Simulation summary

1. amorphous In-Ga-Zn oxide (In:Ga:Zn = 1:2:1), O atom (bonded to 1 In, 2 Ga and 1 Zn; 2.41 Å from the defect) at interstitial H (charge -1; as H on metal; nearest metals Ga at 1.7 Å, In at 2.1 Å, In at 2.4 Å, Zn at 2.8 Å and In at 3.0 Å): LAK on r²SCAN geometries (remark: such values missed their lab check; a learned potential made the glass; usually not the lowest form at this charge; includes a lasting rearrangement of the glass) ¹⁷O NMR quadrupolar coupling parameter C_Q -2.77 MHz
2. isolated neutral Ru–Re diatomic system, lowest electronic state found, relative to the separated-atom limit: scalar-relativistic MP2 (remark: not checked against measurements; lacks spin-orbit coupling, which matters here; far from CCSD(T), as second order isn't enough) energy relative to the separated atoms at R = 1.5 Å 11.15 eV, energy relative to the separated atoms at R = 1.6 Å 3.406 eV
3. gas-phase reaction GeI4 + H2O → GeI3(OH) + HI: transition-state theory on ωB97M-V//PBE0-D3(BJ) (remark: not checked against measurements; the barrier from the reactants' complex may be much higher) log10 k_eff (s⁻¹) per molecule at 100 Pa co-reactant pressure and 200 °C -8.2, log10 k_eff (s⁻¹) per molecule at 100 Pa co-reactant pressure and 300 °C -6.2, log10 k_eff (s⁻¹) per molecule at 100 Pa co-reactant pressure and 400 °C -4.8
4. Si(111), with one CH3 on each top Si atom, etch step (*Si)3Si(CH3) + H2O(g) → (*Si)3Si(OH) + CH4(g) (H2O replacing CH3), 1.15 nm² slab cell: r²SCAN+rVV10 Si-O distance of the newly formed bond in the product 1.69 Å
5. amorphous Si3N4 with 4.3 NH2 and 4.3 NH per nm², MoCl5 adsorbed on a full inhibitor layer of methanesulfonic acid (bound by MeSO3H + NH2* → CH3SO3* + NH3; 3.4 per nm²), 1.16 nm² cell, gas at 10 Pa: transition-state theory on r²SCAN+rVV10 (remark: not checked against measurements; one patch of a glass that a learned potential made; the slab has a lower form; with estimated vibrations) log10 of the equilibrium site occupancy (fraction of sites) by the intact molecule at 400 °C, neglecting reactions -9.2
6. initially bare TiN(100), after replacing 11.2 N per nm² by O, removal of one surface atom as TiO2(g), 0.71 nm² cell: RPBE//r²SCAN+rVV10 (remark: not checked against measurements; an upper bound; the slab may be too thin) energy cost of removal at the easiest site found, with any ligands abstracted from the surface 6.61 eV
7. wurtzite AlN with Er on 16.7% of the cation sites, stress-free, one quasi-random Al40Er8N48 cell: r²SCAN+rVV10 (remark: not checked against measurements) a-axis lattice constant 3.218 Å, lattice constant c 5.067 Å
8. a-TiO2 with an OH site density of 4.1 sites/nm², reaction [C5H7O2]* + Ru(tmm)(CO)3 → [C5H7O2]Ru(tmm)(CO)2* + CO (Ru(tmm)(CO)3 = tricarbonyl(trimethylenemethane)ruthenium) at a full inhibitor layer of acetylacetone (enol) (bound by Hacac + OH* → C5H7O2* + H2O; 2.0 per nm²), less one molecule per cell,, in-plane cell area 1.46 nm²: rev-vdW-DF2//r²SCAN+rVV10 (remark: not checked against measurements; one patch of a glass that a learned potential made) reaction energy from the separated reactants to the adsorbed products 1.13 eV, reaction energy from the separated reactants to the separated products 1.31 eV